When TaAlSrBaO$_{6}$ (#216) is calculated with HSE06, the calculated bandgap is 5.25 eV.
We ran r²SCAN+rVV10 on Fe4S3 (R3c) and found that its calculated bandgap is 0.58 eV.